Relaxed structures from a DFT study of interstitial O near the interface of ZrO2/SiO2 on Si(001)

They can include metastable forms and reference structures, such as a clean host or a free molecule. Learned potentials proposed many of the starting structures, and made any amorphous part.

A periodic cell (H4O131Si122Zr33, charge -2), relaxed in r2SCAN:
290
Lattice="10.8885 0 0 0 10.8885 0 1.0815 -0.3679 38.1182" pbc="T T T"
O 2.881 2.628 0.255
Si 4.08 3.734 0.288
O 8.305 8.048 0.295
Si 9.448 9.205 0.312
Si 9.067 3.514 0.405
Si 1.998 6.993 0.387
Si 1.698 1.524 0.461
Si 7.108 6.98 0.547
Si 4.104 9.327 0.482
Si 7.503 1.668 0.638
Si 0.057 2.695 1.64
Si 0.242 8.081 1.574
Si 5.671 2.672 1.704
Si 8.254 5.292 1.723
Si 3.047 5.384 1.69
Si 2.872 10.842 1.762
Si 8.493 10.82 1.798
Si 5.607 8.169 1.854
Si 1.524 4.058 2.973
Si 9.747 6.698 2.967
Si 4.295 1.304 3.068
Si 1.514 9.442 3.065
Si 7.031 9.52 3.131
Si 9.812 1.29 3.157
Si 6.926 4.037 3.161
Si 4.311 6.723 3.16
Si 2.89 2.683 4.372
Si 8.361 2.656 4.442
Si 0.203 5.395 4.398
Si 2.895 8.103 4.438
Si 8.401 8.076 4.391
Si 5.643 -0.03 4.47
Si 5.637 5.394 4.548
Si 0.246 10.81 4.499
Si 1.6 1.318 5.813
Si 7.002 1.321 5.82
Si 4.225 4.02 5.808
Si 9.735 4.032 5.786
Si 1.537 6.751 5.791
Si 7.046 6.764 5.83
Si 9.726 9.447 5.797
Si 4.276 9.47 5.806
Si 8.364 -0.064 7.144
Si 2.944 -0.039 7.187
Si 0.207 2.671 7.157
Si 5.625 2.68 7.154
Si 2.894 5.407 7.157
Si 8.391 5.387 7.183
Si 5.658 8.123 7.172
Si 11.083 8.1 7.168
Si 4.31 1.326 8.549
Si 9.713 1.303 8.507
Si 6.988 4.029 8.521
Si 1.552 4.056 8.524
Si 4.28 6.748 8.519
Si 1.559 9.467 8.518
Si 7.021 9.491 8.534
Si 9.733 6.758 8.557
Si 11.053 -0.078 9.859
Si 5.688 -0.026 9.898
Si 2.949 2.729 9.87
Si 8.337 2.652 9.878
Si 5.641 5.392 9.892
Si 11.088 5.394 9.912
Si 2.942 8.128 9.883
Si 8.361 8.123 9.911
Si 1.554 1.327 11.109
Si 9.671 4.035 11.226
Si 1.577 6.771 11.248
Si 4.343 9.489 11.227
Si 7.019 1.311 11.321
Si 4.311 4.054 11.308
Si 6.979 6.764 11.258
Si 9.7 9.487 11.3
Si 2.962 0.04 12.442
Si 11.05 2.608 12.468
Si 8.328 5.409 12.617
Si 2.959 5.47 12.639
Si 11.105 8.126 12.614
Si 8.324 -0.084 12.731
Si 5.673 2.684 12.699
Si 5.671 8.137 12.662
Si 1.52 3.998 13.743
Si 1.66 9.564 13.786
Si 4.271 1.272 13.974
Si 9.771 1.283 13.972
Si 9.724 6.77 13.966
Si 7.001 4.075 14.084
Si 4.245 6.88 14.084
Si 6.994 9.437 14.186
Si 2.617 2.486 15.112
Si 10.933 5.143 15.111
Si 0.55 0.145 15.204
Si 8.717 2.922 15.251
Si 3.272 8.738 15.265
Si 5.091 10.36 15.278
Si 5.836 5.732 15.361
Si 8.239 7.81 15.498
O 1.56 1.354 15.635
O 9.841 4.042 15.705
O 7.059 6.726 15.796
H 0.843 5.776 16.183
O 3.037 3.31 16.442
O 8.179 2.156 16.585
O 11.196 10.214 16.6
H 5.373 -0.099 16.678
O 2.492 8.633 16.729
O 5.077 5.41 16.761
O 8.915 8.091 16.967
Si 1.286 9.344 17.59
O 6.488 3.588 17.882
Si 2.574 3.371 18.002
O 10.01 5.91 17.997
Si 7.852 2.731 18.076
O 1.058 3.989 18.101
Si 5.307 4.657 18.175
Si 9.778 7.501 18.233
O 11.231 8.216 18.247
O 9.228 3.478 18.535
O 2.638 1.883 18.594
O 3.824 4.186 18.667
Si 10.496 4.512 18.696
O 1.962 10.256 18.73
O 7.398 1.554 19.051
O 5.929 5.593 19.327
Si 2.049 0.754 19.586
O 8.999 7.777 19.64
O 11.432 1.25 19.942
O 6.603 10.136 20.061
O 10.739 4.796 20.247
Si 7.497 0.587 20.342
O 9.096 0.294 20.476
O 2.935 0.594 20.911
Si 6.393 5.256 20.856
Si 10.359 1.057 21.122
O 7.841 4.592 21.076
Si 9.212 8.064 21.242
Zr 5.94 8.876 21.445
O 5.306 4.216 21.493
O 6.39 6.731 21.53
O 10.426 9.001 21.54
O 7.065 1.255 21.732
O 3.257 5.797 21.732
O 4.075 8.267 21.769
O 10.017 2.465 21.902
Zr 9.726 4.515 21.893
O 9.339 6.657 22.09
O 7.891 8.666 22.065
O 2.897 3.178 22.204
Si 3.915 4.417 22.266
O 1.518 7.686 22.257
O 10.987 0.316 22.416
Si 3.013 7.236 22.426
O 5.27 10.401 22.683
Zr 3.203 1.065 22.848
O 11.316 4.857 23.187
Zr 0.673 9.265 23.195
Zr 7.61 6.738 23.392
O 2.566 9.988 23.361
Zr 6.588 0.921 23.66
O 4.91 2.043 23.703
O 1.621 1.839 23.791
O 3.866 4.66 23.911
O 6.48 5.119 23.889
O 8.874 4.944 23.976
O 5.884 7.753 24.016
Zr 10.437 1.578 24.076
O 8.421 2.06 24.073
O 3.376 7.295 24.09
Zr 1.865 3.869 24.227
Zr 4.412 9.307 24.303
O 10.654 -0.239 24.838
Zr 10.441 6.089 24.823
O 8.75 7.552 24.837
O 11.479 7.897 24.779
O 6.25 10.219 24.996
Zr 7.523 3.701 25.13
Zr 5.042 6.027 25.067
O 3.727 0.367 25.174
O 11.009 3.147 25.315
O 1.402 5.531 25.54
O 6.606 1.757 25.652
Zr 4.557 2.284 25.872
O 2.725 3.087 25.977
O 5.602 4.099 25.997
Zr 2.147 7.358 26.163
O 3.744 8.806 26.187
O 6.705 6.371 26.386
O 3.774 6.073 26.621
O 8.594 9.855 26.61
O 9.79 6.09 26.678
Zr 6.796 -0.155 26.92
Zr 8.305 7.686 26.881
Zr 10.512 10.488 26.941
O 1.491 0.849 26.975
O 8.019 3.849 27.01
O 1.31 9.189 27.009
O 9.929 1.544 27.135
Zr 3.028 10.521 27.091
Zr 0.948 2.802 27.267
O 4.749 0.926 27.459
O 6.509 8.89 27.713
Zr 6.526 4.997 28.01
O 9.989 8.062 28.112
O 10.423 4.022 28.24
O 1.9 6.909 28.196
O 7.317 1.225 28.311
O 4.929 3.729 28.504
O 2.277 3.802 28.456
Zr 8.938 2.588 28.6
O 8.026 6.317 28.634
Zr 3.381 5.502 28.665
Zr 9.974 5.947 28.895
O 5.223 6.453 28.994
O 10.644 10.444 28.995
Zr 0.836 8.607 29.143
O 2.79 9.781 29.062
Zr 5.65 1.971 29.364
O 11.714 1.974 29.471
O 7.311 3.565 29.528
Zr 5.801 8.399 29.6
O 5.478 10.589 29.812
O 3.723 1.608 29.956
O 11.071 7.031 30.257
Zr 2.291 2.985 30.399
O 9.222 1.926 30.475
O 2.891 5.116 30.548
O 7.414 8.3 30.612
O 9.586 4.809 30.702
Zr 3.657 10.505 30.724
Zr 10.907 0.554 30.798
O 11.653 9.42 31.041
O 4.49 8.572 31.123
O 5.833 2.554 31.388
Zr 7.942 3.321 31.677
O 1.917 0.926 31.752
O 0.973 3.74 31.843
Si 10.466 4.581 32.066
O 6.926 5.028 32.212
Si 7.677 8.45 32.202
O 3.486 3.39 32.302
Zr 11.116 7.931 32.338
O 9.867 0.116 32.453
O 2.36 7.24 32.462
O 9.124 7.851 32.47
Si 4.799 2.532 32.645
O 2.891 9.774 32.595
O 7.45 9.981 32.642
Zr 2.453 5.197 32.67
O 4.238 0.995 32.75
O 11.171 5.875 32.754
O 7.736 1.704 32.862
O 9.444 3.768 32.979
O 6.449 7.655 32.99
Si 8.428 0.296 33.147
O 4.63 6.027 33.203
Si 2.729 0.378 33.265
Si 6.273 6.008 33.273
Zr 3.942 8.083 33.251
O 5.451 3.119 34.037
O 11.148 8.722 34.191
O 1.771 1.217 34.35
O 2.329 5.164 34.635
O 7.05 5.87 34.718
O 3.477 -0.326 34.793
O 8.516 0.108 34.779
H 11.472 2.583 34.781
O 3.249 7.595 35.072
O 9.116 7.528 35.475
Si 2.797 0.869 35.62
Si 5.306 2.585 35.571
O 11.291 3.098 35.583
Si 10.652 8.109 35.582
O 6.311 1.328 35.742
O 3.777 2.143 35.737
Si 8.268 6.165 35.739
Si 2.299 6.405 35.652
O 8.612 2.583 35.756
O 9.387 5.005 35.827
Si 7.918 1.132 35.853
O 11.669 6.906 35.973
Si 9.869 3.511 36.181
O 5.588 3.62 36.829
O 10.75 9.179 36.849
O 2.252 0.592 37.126
O 2.772 5.855 37.121
O 7.553 6.239 37.217
O 8.215 0.556 37.338
H 5.842 9.564 37.416
O 4.11 7.827 38.109

A periodic cell (H4O131Si122Zr33, charge -2), relaxed in r2SCAN:
290
Lattice="10.8885 0 0 0 10.8885 0 1.0815 -0.3679 38.1182" pbc="T T T"
O 2.984 2.438 0.243
Si 9.444 3.476 0.276
Si 4.138 3.587 0.309
O 8.421 7.951 0.299
Si 2.007 6.855 0.431
Si 9.533 9.138 0.382
Si 1.851 1.285 0.501
Si 7.783 1.759 0.549
Si 4.199 9.1 0.486
Si 7.295 6.81 0.59
Si 5.84 2.582 1.643
Si 0.336 8.012 1.638
Si 0.194 2.504 1.672
Si 8.495 5.123 1.695
Si 3.098 5.237 1.695
Si 3.05 10.659 1.809
Si 8.544 10.782 1.763
Si 5.735 7.988 1.856
Si 4.47 1.195 3.043
Si 1.631 3.884 2.995
Si 9.858 6.59 2.995
Si 7.075 3.946 3.123
Si 1.639 9.331 3.119
Si 7.124 9.42 3.103
Si 9.917 1.147 3.174
Si 4.397 6.578 3.155
Si 8.471 2.545 4.427
Si 3.035 2.55 4.367
Si 0.317 5.265 4.401
Si 8.5 7.983 4.384
Si 5.751 5.268 4.528
Si 3.007 7.968 4.457
Si 0.343 10.683 4.531
Si 5.763 10.745 4.476
Si 1.707 1.212 5.809
Si 7.119 1.215 5.819
Si 4.346 3.902 5.807
Si 9.829 3.925 5.785
Si 1.642 6.622 5.803
Si 7.135 6.666 5.813
Si 9.825 9.325 5.816
Si 4.377 9.365 5.806
Si 0.31 2.572 7.153
Si 5.733 2.567 7.156
Si 3.006 5.288 7.159
Si 8.481 5.289 7.172
Si 0.292 7.976 7.175
Si 5.757 8.022 7.171
Si 3.038 10.743 7.187
Si 8.47 10.722 7.151
Si 4.399 1.228 8.546
Si 9.813 1.21 8.507
Si 7.081 3.934 8.516
Si 1.646 3.957 8.526
Si 4.373 6.651 8.518
Si 1.646 9.366 8.514
Si 7.112 9.397 8.535
Si 9.818 6.653 8.56
Si 3.038 2.632 9.872
Si 8.428 2.563 9.873
Si 0.286 5.297 9.912
Si 5.731 5.298 9.889
Si 3.029 8.034 9.879
Si 8.449 8.032 9.911
Si 11.145 10.715 9.859
Si 5.775 10.772 9.896
Si 1.636 1.237 11.114
Si 9.749 3.95 11.225
Si 1.655 6.687 11.244
Si 4.418 9.41 11.221
Si 7.1 1.229 11.316
Si 4.393 3.969 11.306
Si 7.057 6.68 11.254
Si 9.782 9.402 11.3
Si 3.042 -0.042 12.451
Si 11.123 2.524 12.463
Si 8.405 5.331 12.613
Si 3.036 5.391 12.633
Si 11.185 8.045 12.615
Si 5.74 8.061 12.649
Si 5.753 2.603 12.699
Si 8.402 10.726 12.725
Si 1.585 3.927 13.731
Si 1.725 9.493 13.794
Si 4.344 1.206 13.983
Si 9.832 1.218 13.973
Si 9.792 6.7 13.965
Si 7.065 4.013 14.081
Si 4.303 6.826 14.074
Si 7.053 9.367 14.169
Si 2.677 2.425 15.104
Si 11.001 5.074 15.104
Si 0.611 0.088 15.196
Si 8.78 2.868 15.247
Si 5.893 5.685 15.34
Si 3.332 8.681 15.284
Si 5.161 10.29 15.283
Si 8.291 7.751 15.475
O 1.632 1.285 15.642
O 9.915 3.973 15.72
O 7.125 6.656 15.807
H 0.912 5.701 16.179
O 3.06 3.276 16.436
O 8.226 2.127 16.596
O 11.243 10.169 16.602
O 5.089 5.397 16.732
H 5.46 10.708 16.683
O 2.554 8.605 16.764
O 8.958 8.075 16.947
Si 1.329 9.311 17.596
O 6.537 3.623 17.855
Si 2.601 3.35 17.988
O 10.033 5.896 17.987
Si 7.878 2.738 18.059
O 1.089 3.975 18.127
Si 5.324 4.655 18.143
Si 9.807 7.489 18.214
O 11.266 8.188 18.263
O 2.657 1.865 18.592
O 9.252 3.468 18.558
O 3.853 4.162 18.654
Si 10.521 4.504 18.687
O 1.963 10.238 18.759
O 7.374 1.593 19.051
O 5.912 5.603 19.309
Si 2.036 0.754 19.577
O 9.006 7.774 19.617
O 11.418 1.278 19.91
O 6.577 10.179 20.047
O 10.731 4.817 20.246
Si 7.477 0.626 20.332
O 9.075 0.335 20.471
Si 6.334 5.289 20.846
O 2.894 0.624 20.928
Si 10.345 1.103 21.09
O 7.786 4.646 21.108
Si 9.175 8.094 21.211
Zr 5.895 8.923 21.413
O 5.241 4.258 21.493
O 6.312 6.77 21.513
O 10.355 9.068 21.531
O 7.045 1.289 21.726
O 3.204 5.852 21.727
O 4.023 8.336 21.807
O 9.982 2.506 21.885
Zr 9.688 4.568 21.863
O 7.838 8.684 22.023
O 9.306 6.703 22.086
O 2.818 3.236 22.199
O 1.459 7.747 22.226
Si 3.848 4.463 22.259
O 10.995 0.385 22.389
Si 2.948 7.29 22.414
O 5.24 10.451 22.657
Zr 3.125 1.137 22.851
O 11.248 4.916 23.193
Zr 11.497 9.324 23.165
Zr 7.548 6.777 23.356
O 2.499 10.044 23.363
Zr 6.524 0.987 23.64
O 4.859 2.121 23.666
O 1.555 1.923 23.818
O 3.797 4.706 23.91
O 6.406 5.171 23.879
Zr 10.373 1.667 24.029
O 8.804 5.005 23.973
O 5.822 7.803 23.998
O 8.351 2.147 24.057
O 3.298 7.342 24.082
Zr 1.791 3.945 24.245
Zr 4.353 9.357 24.246
O 11.395 7.954 24.745
O 10.527 -0.159 24.787
Zr 10.358 6.149 24.823
O 8.664 7.609 24.818
Zr 4.966 6.097 25.047
O 6.159 10.29 24.988
O 3.653 0.476 25.114
Zr 7.453 3.771 25.106
O 10.921 3.225 25.323
O 6.531 1.827 25.643
O 1.322 5.606 25.553
Zr 4.479 2.368 25.837
O 2.65 3.17 26.01
O 5.529 4.177 26.001
Zr 2.071 7.451 26.124
O 3.647 8.906 26.134
O 6.617 6.445 26.365
O 3.704 6.172 26.609
O 8.492 9.94 26.595
O 9.7 6.159 26.679
Zr 6.689 -0.077 26.907
O 1.36 0.95 26.893
Zr 8.208 7.765 26.851
O 1.191 9.279 26.944
Zr 10.413 10.584 26.877
Zr 2.909 -0.261 27.001
O 7.929 3.935 27.003
O 9.822 1.637 27.134
Zr 0.862 2.904 27.287
O 4.624 1.019 27.437
O 6.407 8.955 27.665
Zr 6.403 5.07 27.972
O 9.885 8.128 28.098
O 1.837 7.052 28.174
O 7.186 1.316 28.311
O 10.309 4.12 28.306
Zr 8.802 2.68 28.538
O 4.817 3.799 28.511
O 2.167 3.972 28.468
O 7.911 6.398 28.62
Zr 3.29 5.653 28.665
Zr 9.852 6.063 28.892
O 10.522 10.518 28.943
O 5.171 6.506 28.963
O 2.657 9.939 28.953
Zr 11.638 8.702 29.107
Zr 5.502 2.039 29.369
O 11.713 2.068 29.403
O 7.188 3.663 29.549
Zr 5.753 8.45 29.56
O 5.392 -0.214 29.778
O 3.612 1.695 30.031
O 10.974 7.142 30.247
O 9.183 2.094 30.43
Zr 2.227 3.158 30.4
O 2.824 5.301 30.559
O 7.377 8.432 30.571
Zr 3.579 10.465 30.64
Zr 10.791 0.682 30.667
O 9.375 4.945 30.819
O 4.269 8.596 30.859
O 11.702 9.566 30.981
O 5.737 2.652 31.423
Zr 7.762 3.471 31.604
O 1.659 1.21 31.807
O 11.762 3.936 31.761
Si 10.417 4.782 32.048
Si 7.611 8.584 32.167
O 9.783 0.092 32.279
O 3.441 3.61 32.309
O 6.797 5.094 32.405
Zr 11.068 8.143 32.372
O 9.068 8.022 32.467
O 2.872 9.978 32.627
O 7.335 10.122 32.586
O 7.792 1.837 32.747
Si 4.696 2.688 32.696
Zr 2.437 5.462 32.702
O 2.251 7.491 32.67
O 4.053 1.191 32.829
O 11.085 6.058 32.759
O 6.384 7.784 32.91
Si 8.396 0.378 33.04
Si 2.513 0.619 33.065
O 9.439 3.91 33.076
O 4.491 6.278 33.35
Si 6.128 6.207 33.355
Zr 3.738 8.369 33.755
O 5.396 3.149 34.094
O 11.079 8.769 34.264
O 8.631 0.216 34.641
O 1.948 0.681 34.557
O 2.185 5.168 34.635
Si 9.572 3.744 34.744
O 6.809 6.18 34.839
O 11.072 3.214 34.916
O 3.964 9.982 35.064
O 9.234 5.199 35.288
O 2.953 7.573 35.332
O 8.476 2.762 35.368
Si 5.343 2.456 35.583
O 8.965 7.729 35.56
Si 3.135 0.333 35.671
Si 8.043 1.241 35.727
O 6.429 1.268 35.684
O 3.919 1.748 35.684
Si 8.164 6.321 35.718
Si 10.554 8.149 35.654
H 11.373 3.116 35.835
Si 2.045 6.3 35.77
O 11.407 6.799 35.982
O 5.552 3.504 36.822
O 10.821 9.165 36.918
O 2.539 0.198 37.18
O 8.52 0.771 37.175
O 2.558 5.737 37.205
O 7.716 6.07 37.255
H 5.917 9.349 37.411
O 4.194 7.608 38.09

A periodic cell (H4O131Si122Zr33), relaxed in r2SCAN:
290
Lattice="10.8885 0 0 0 10.8885 0 1.0815 -0.3679 38.1182" pbc="T T T"
O 2.943 2.688 0.23
O 8.389 8.09 0.241
Si 4.118 3.82 0.32
Si 9.505 9.277 0.301
Si 2.054 7.073 0.392
Si 7.248 6.972 0.548
Si 4.183 9.376 0.488
Si 1.779 1.596 0.573
Si 7.598 1.817 0.587
Si 9.235 3.612 0.617
Si 0.303 8.164 1.579
Si 8.533 0.026 1.748
Si 5.754 2.766 1.697
Si 3.09 5.462 1.711
Si 2.971 -0.003 1.792
Si 0.181 2.745 1.813
Si 5.701 8.187 1.81
Si 8.357 5.381 1.856
Si 9.844 6.801 3.033
Si 4.386 1.38 3.076
Si 1.622 4.145 3.065
Si 1.582 9.505 3.084
Si 7.096 9.58 3.099
Si 9.848 1.314 3.204
Si 6.98 4.099 3.212
Si 4.386 6.788 3.161
Si 2.985 2.745 4.413
Si 2.966 8.161 4.447
Si 8.465 8.168 4.412
Si 0.303 -0.037 4.531
Si 5.715 0.02 4.468
Si 8.412 2.704 4.479
Si 0.278 5.475 4.457
Si 5.687 5.46 4.577
Si 1.661 1.376 5.826
Si 7.058 1.365 5.845
Si 9.793 4.09 5.81
Si 1.617 6.821 5.83
Si 7.107 6.835 5.839
Si 4.339 9.532 5.813
Si 9.788 9.505 5.838
Si 4.297 4.08 5.851
Si 2.999 0.014 7.199
Si 8.422 -0.008 7.174
Si 0.266 2.726 7.174
Si 5.688 2.727 7.182
Si 8.443 5.447 7.197
Si 2.957 5.461 7.191
Si 0.255 8.154 7.199
Si 5.713 8.182 7.186
Si 9.772 1.36 8.529
Si 1.606 4.108 8.544
Si 7.047 4.083 8.539
Si 4.341 6.804 8.541
Si 1.616 9.524 8.539
Si 4.36 1.376 8.565
Si 9.787 6.807 8.575
Si 7.074 9.543 8.552
Si 5.735 0.021 9.912
Si 11.104 -0.028 9.879
Si 8.389 2.704 9.896
Si 2.998 2.776 9.885
Si 5.693 5.44 9.909
Si 11.136 5.439 9.928
Si 2.992 8.176 9.901
Si 8.41 8.171 9.924
Si 1.604 1.375 11.125
Si 9.719 4.083 11.242
Si 4.391 9.536 11.241
Si 7.064 1.357 11.332
Si 4.358 4.098 11.321
Si 1.621 6.817 11.261
Si 7.029 6.812 11.271
Si 9.745 9.532 11.315
Si 3.007 0.082 12.454
Si 11.093 2.651 12.478
Si 2.998 5.508 12.648
Si 8.374 5.456 12.627
Si 11.144 8.165 12.627
Si 8.362 -0.043 12.741
Si 5.713 2.722 12.71
Si 5.712 8.18 12.673
Si 1.558 4.037 13.757
Si 1.701 9.603 13.79
Si 4.313 1.308 13.989
Si 9.812 1.324 13.975
Si 9.764 6.811 13.985
Si 7.043 4.118 14.082
Si 4.281 6.919 14.085
Si 7.027 9.48 14.199
Si 2.647 2.51 15.113
Si 10.969 5.178 15.126
Si 0.583 0.177 15.204
Si 8.756 2.965 15.244
Si 3.302 8.765 15.271
Si 5.121 10.392 15.297
Si 5.868 5.766 15.355
Si 8.258 7.845 15.5
O 1.595 1.379 15.657
O 9.878 4.075 15.733
O 7.081 6.761 15.816
H 0.875 5.805 16.205
O 3.06 3.334 16.452
O 8.195 2.191 16.572
O 11.211 10.232 16.596
H 5.402 -0.07 16.699
O 2.502 8.633 16.731
O 5.1 5.423 16.752
O 8.922 8.121 16.983
Si 1.293 9.349 17.572
O 6.48 3.583 17.911
Si 2.583 3.389 17.998
O 10.022 5.926 18.008
Si 7.857 2.742 18.057
O 1.062 3.991 18.116
Si 5.302 4.664 18.156
Si 9.785 7.517 18.228
O 11.231 8.242 18.27
O 2.656 1.905 18.608
O 9.22 3.493 18.556
O 3.822 4.214 18.676
Si 10.497 4.518 18.678
O 1.973 10.259 18.722
O 7.427 1.548 19.03
O 5.918 5.597 19.328
Si 2.05 0.759 19.555
O 8.988 7.755 19.648
O 11.433 1.258 19.927
O 6.612 10.123 20.018
O 10.723 4.788 20.249
Si 7.506 0.576 20.305
O 9.097 0.264 20.482
Si 6.342 5.22 20.847
O 2.923 0.576 20.898
Si 10.366 1.035 21.098
O 7.794 4.578 21.116
Si 9.169 8.025 21.244
Zr 5.928 8.842 21.349
O 5.259 4.17 21.48
O 6.315 6.688 21.552
O 10.351 8.986 21.587
O 7.053 1.231 21.703
O 3.225 5.764 21.728
O 9.998 2.426 21.914
Zr 9.696 4.487 21.853
O 4.078 8.249 21.945
O 7.822 8.615 22.05
O 9.302 6.627 22.11
O 2.826 3.149 22.193
Si 3.866 4.369 22.245
O 1.489 7.665 22.233
O 11.023 0.3 22.389
Si 2.967 7.183 22.446
O 5.294 10.336 22.628
Zr 3.135 1.036 22.818
O 11.268 4.827 23.196
Zr 11.526 9.233 23.18
Zr 7.545 6.658 23.372
O 2.529 9.963 23.357
Zr 6.549 0.878 23.605
O 4.866 1.991 23.666
O 1.582 1.818 23.816
O 3.824 4.591 23.903
O 6.427 5.036 23.901
Zr 10.396 1.551 24.026
O 8.823 4.893 23.982
O 8.377 2.022 24.068
O 3.297 7.201 24.116
O 5.841 7.646 24.096
Zr 1.817 3.838 24.222
Zr 4.388 9.216 24.206
Zr 10.386 6.043 24.803
O 8.685 7.488 24.834
O 11.425 7.848 24.762
O 10.584 10.616 24.814
O 6.201 10.163 24.951
Zr 7.487 3.646 25.113
Zr 4.983 5.957 25.066
O 3.688 0.335 25.153
O 10.946 3.101 25.322
O 6.554 1.695 25.636
O 1.338 5.482 25.554
Zr 4.502 2.233 25.823
O 2.673 3.044 25.99
O 5.559 4.038 26.026
Zr 2.098 7.317 26.124
O 3.681 8.764 26.119
O 6.652 6.298 26.404
O 3.723 6.027 26.634
O 8.539 9.796 26.597
O 9.721 6.017 26.675
Zr 8.243 7.621 26.848
Zr 6.744 -0.204 26.852
Zr 10.463 10.422 26.89
O 1.418 0.798 26.956
O 7.959 3.777 27.024
O 1.246 9.139 26.981
Zr 2.982 10.479 26.998
O 9.874 1.477 27.137
Zr 0.893 2.752 27.237
O 4.671 0.895 27.458
O 6.429 8.841 27.669
Zr 6.443 4.931 27.983
O 9.937 7.994 28.086
O 1.832 6.868 28.187
O 7.227 1.145 28.315
O 10.356 3.952 28.293
Zr 8.851 2.515 28.531
O 4.847 3.661 28.538
O 2.202 3.776 28.456
Zr 3.308 5.477 28.65
O 7.961 6.236 28.639
Zr 9.902 5.906 28.852
O 5.171 6.386 28.986
O 2.755 9.692 28.977
O 10.569 10.363 29.003
Zr 11.685 8.545 29.11
Zr 5.546 1.892 29.336
O 0.836 1.891 29.483
O 7.222 3.476 29.535
Zr 5.753 8.328 29.527
O 5.373 10.501 29.813
O 3.661 1.516 30.033
O 10.977 7.004 30.256
O 9.202 1.914 30.446
Zr 2.272 2.97 30.37
O 7.369 8.271 30.546
O 2.846 5.087 30.552
Zr 10.836 0.51 30.731
Zr 3.558 10.354 30.654
O 9.442 4.748 30.782
O 4.361 8.454 31.022
O 0.916 9.403 31.027
O 5.75 2.552 31.415
Zr 7.817 3.266 31.555
O 1.863 0.923 31.809
O 0.901 3.722 31.783
Si 10.445 4.595 32.024
Si 7.633 8.425 32.132
O 3.404 3.372 32.322
O 6.993 4.965 32.288
Zr 11.089 7.944 32.319
O 9.799 0.019 32.391
O 2.318 7.206 32.423
O 9.087 7.858 32.428
O 7.36 9.953 32.57
Si 4.76 2.602 32.714
Zr 2.388 5.17 32.677
O 7.751 1.691 32.776
O 11.111 5.859 32.765
O 3.131 9.837 32.81
O 6.402 7.602 32.898
O 4.216 1.098 33.038
Si 8.362 0.24 33.09
Si 2.699 0.472 33.146
O 9.488 3.748 33.09
Zr 3.986 7.957 33.127
O 4.641 5.935 33.176
Si 6.281 5.969 33.295
O 5.441 3.25 34.056
O 11.136 8.748 34.139
O 1.966 0.648 34.546
O 2.336 5.231 34.635
O 8.377 0.103 34.722
O 11.226 2.984 34.674
Si 9.675 3.59 34.734
O 7.045 5.953 34.739
O 3.304 7.659 34.991
O 8.575 2.645 35.385
O 9.475 5.036 35.376
O 9.153 7.583 35.475
O 3.648 2.301 35.608
Si 5.219 2.693 35.587
Si 2.351 6.494 35.646
Si 10.684 8.184 35.578
Si 7.857 1.231 35.746
O 6.237 1.429 35.722
Si 8.358 6.185 35.678
Si 2.224 1.589 35.83
O 11.721 6.993 35.94
O 11.794 2.594 35.963
O 5.537 3.712 36.824
O 10.795 9.261 36.821
O 2.841 5.956 37.098
O 2.239 0.781 37.223
O 8.302 0.827 37.23
O 7.823 6.056 37.205
H 10.624 3.801 37.407
H 5.908 9.628 37.417
O 4.172 7.899 38.088
